BaAl2Ti2O8 (P-3, trigonal), neutral Ti vacancy (VTi), 26-atom supercell, elemental reference states by HSE06 (remark: doubtful: it includes the strain energy of another functional's geometry) → energy of formation 16.42 eV
Li2O, (311) film, about 14 Å thick by r2SCAN → IP 4.36 eV
BaO10 (P4/mmm, tetragonal) by r2SCAN+D3(BJ) → length of lattice vector a 6.088 Å, lattice parameter c 5.098 Å, density 2.613 g/cc, mean nearest-neighbor separation 1.375 Å, mean nearest-neighbour (NN) distance of barium for a coordination number of 8 2.635 Å
Ge2SnTe4 (C2/m), (110) surface, 15.5 Å film by PBEsol → work function 4.75 eV
TaO2I (Cmcm, orthorhombic), two-dimensional structure, 1-layer by HSE06+D3 → cleavage energy 0.18 J m⁻²
KLiCu2Cl4 (I222, orthorhombic) by SevenNet-l3i5+D3(BJ) (machine-learned potential) → cell volume per atom 22.3 Å^3/atom
Cu3Au-type Pd3Sn, substitutional Ta on the Pd site (TaPd), substitution level 1/24 by GAM (remark: doubtful) → substitutional energy 1.59 eV
AlSiS3 (P-31m, trigonal) by LDA → hole conductivity effective mass (directional harmonic mean) 1.077 m_0
CsMnBr3 (P63/mmc), neutral Cs vacancy, 30-atom cell by r2SCAN+rVV10 (remark: not the ground state) → total spin magnetic moment of the cell 29 μ_B, largest on-site spin moment 4.496 μ_B
Rh2Co3 (P-6m2, hexagonal) by v2-sregTM → DOS within ~0.4 eV of EF 1.121 states/eV per atom, spin polarization near EF -24.75 %, largest on-site spin moment 1.822 μ_B
Mo3CoNi2Si3 (010) surface (Imm2, orthorhombic), 4.0 Å slab by r2SCAN → DOS within ~0.2 eV of EF 0.581 states/eV per atom
VPdNi6 (P4/mmm, tetragonal), neutral Ni antisite on the Pd site (Ni_{Pd}), 32-atom supercell, elemental reference states by LDA (remark: doubtful: it includes the strain energy of another functional's geometry) → energy of formation 0.24 eV
LuSbI6 (C2, monoclinic) by r2SCAN+D4 → hole conductivity effective mass (directional harmonic mean) 1.055 m_0
BaPdCuGa (11-20) surface (R3m, rhombohedral), 8.7 Å slab by r2SCAN → mean nearest-neighbor separation 2.656 Å, z_max − z_min of the slab's atomic positions 7.381 Å, minimum nearest-neighbour distance 2.465 Å
La6SiP2S3 (C2/m), neutral La vacancy (next to 2 P, 3 S and 1 Si), 36-atom cell by r2SCAN (remark: doubtful) → DOS within ~0.4 eV of EF 0.252 states/eV per atom
Mg3Sc4Hf (110) surface (P4/mmm, tetragonal), 11.4 Å slab by r2SCAN → mean nearest-neighbor separation 3.093 Å, z_max − z_min of the slab's atomic positions 9.121 Å, minimum nearest-neighbour distance 2.929 Å
Bi2O2Se (bismuth oxyselenide) (I4/mmm, tetragonal), substitutional Ru on the Bi site (RuBi), substitution level 1/18 by PBEsol (remark: doubtful: the run may have ended in a false, metastable or unconverged electronic or spin state) → computed occupied-unoccupied gap 0.000 eV
InGaS3 (P61, hexagonal), neutral S vacancy (VS) (site 1 of 3), 30-atom supercell, elemental reference states by r2SCAN → energy of formation 2.48 eV
Mg3Pd4Sb (R-3m), As substituting for Sb, 1 in 4 by HSE06 → DOS within ~0.4 eV of EF 0.228 states/eV per atom
PtAu2Zn (P4mm, tetragonal), substitutional Ni on the Zn site (NiZn), substitution level 1/8 by PBEsol → DOS within ~0.4 eV of EF 0.366 states/eV per atom
LaYGa2 (110) surface (P4/mmm, tetragonal), 5.1 Å slab by r2SCAN → work function 2.96 eV
NaLiTe (Pnma), (010) surface, 6.8 Å film by PBEsol → surface energy per unit area 0.44 J m⁻²
Ba4Sb3 (I-43d, cubic), neutral Sb interstitial (Sb_{i}), simulation box of 28 atoms by rMS-RPBEl → DOS within ~0.4 eV of EF 0.472 states/eV per atom
ZrNb4Mn5 (110) surface (P4/mmm, tetragonal), 8.6 Å slab by MACE-MPA-0 (machine-learned potential) → surface energy per unit area 1.91 J m⁻²